Simulation summary

Q: What does PBE0-D3(BJ) give for the gas-phase reaction BiH2(iBu) → BiH + isobutane (remark: not checked against measurements; spin-orbit coupling is treated only roughly)?
A: The reaction enthalpy at 298 K is -19.9 kJ/mol and the reaction entropy at 298 K and 1 bar is 124 J/(mol K).

Task: estimate the PW6B95-D3(BJ)//ωB97X-D3(BJ) result for the gas-phase reaction MoO2Br2 + SiH(NH2)3 → MoH(O)2Br + SiBr(NH2)3 (second reactant: a molecular model of a hydride on nitride; surface modeled: silicon nitride) (remark: not checked against measurements).
Answer: reaction enthalpy at 298 K 28.1 kJ/mol

Q: What does r2SCAN-D4//PBE0-D3(BJ) give for the gas-phase reaction Si(iPr)Cl3 → SiHCl3 + propene (remark: not checked against measurements)?
A: The reaction enthalpy at 298 K is 138.2 kJ/mol.

Task: estimate the PBE0-D3(BJ)//ωB97X-D3(BJ) result for the vapor-phase conversion of Zn(CH3)2 and SiH2Cl2 into Zn(CH3)Cl and SiH2ClCH3 by exchange of ligands (remark: not checked against measurements).
Answer: reaction enthalpy at 298 K -71.6 kJ/mol

Task: estimate the ωB97M(2)//PBE0-D3(BJ) result for the gas-phase reaction Si3H8 + H2O → SiH(SiH3)2(OH) + H2.
Answer: reaction enthalpy at 298 K -54.8 kJ/mol

Task: estimate the PBE0-D3(BJ)//ωB97X-D3(BJ) result for the addition channel of the gas-phase MoO2Cl2 + CH3OH reaction leading to MoO(CH3O)(OH)Cl2 (remark: not checked against measurements).
Answer: reaction enthalpy at 298 K -30.5 kJ/mol

Task: estimate the CCSD(T)//ωB97X-D3(BJ) result for the addition channel of the gas-phase OsO4 + HCHO reaction leading to OsO2(HCOO)(OH) (remark: not checked against measurements).
Answer: reaction enthalpy at 298 K -126.7 kJ/mol

Q: What does r2SCAN-D4//ωB97X-D3(BJ) give for the gas-phase ligand exchange Ir(acac)(CO)2 + AlCl3 → IrCl(CO)2 + Al(acac)Cl2 (acac: acetylacetonate) (remark: not checked against measurements)?
A: The reaction enthalpy at 298 K is -54.1 kJ/mol.

Q: What does ωB97M(2)//PBE0-D3(BJ) give for the gas-phase reaction TiCpCl3 → TiCl3 + Cp (remark: not checked against measurements)?
A: The reaction enthalpy at 298 K is 332.2 kJ/mol.

Task: estimate the ωB97M-V//PBE0-D3(BJ) result for the gas-phase reaction BiH2(nPr) → BiH3 + propene (remark: not checked against measurements).
Answer: reaction enthalpy at 298 K 87.1 kJ/mol, Gibbs energy of reaction at 298 K and 1 bar 42 kJ/mol, Gibbs energy of reaction at 500 K and 1 bar 10 kJ/mol and Gibbs energy of reaction at 700 K and 1 bar -21 kJ/mol

Q: What does PBE0-D3(BJ) give for the gas-phase reaction Al(C2H5)2I → AlH(C2H5)I + C2H4 (remark: the same calculation in ωB97M-V missed its lab check)?
A: The reaction enthalpy at 298 K is 140.2 kJ/mol and the reaction entropy at 298 K and 1 bar is 152 J/(mol K).

Q: What does r2SCAN-D4//PBE0-D3(BJ) give for the gas-phase reaction AlF2I → AlF2 + I (remark: not checked against measurements)?
A: The reaction enthalpy at 298 K is 326.5 kJ/mol.